Computed values

Crystal	Symmetry	System	Theory	Result
AuCl₃Co	Cmc2₁	at the lattice parameters of AgCoCl₃	r2SCAN+D3(BJ)	orientationally averaged effective hole mass (harmonic average) 3.612 m_0; largest single-site spin moment (m_max) 2.556 Bohr magnetons
Al₃In₄P₆Sb	R3m	-	PBEsol	orientationally averaged effective hole mass (harmonic average) 0.260 m_0; shear modulus (VRH average) 34.61 GPa; polycrystalline Young's modulus (Hill) 88.95 GPa; elastic tensor component C11 121.3 GPa; elastic tensor component C12 45.42 GPa
BeHg3S4	P-43m	at 1 GPa	LDA	orientationally averaged effective hole mass (harmonic average) 0.818 m_0
C₇H₅Bi	Pc	-	rVV10	orientationally averaged effective hole mass (harmonic average) 0.541 m_0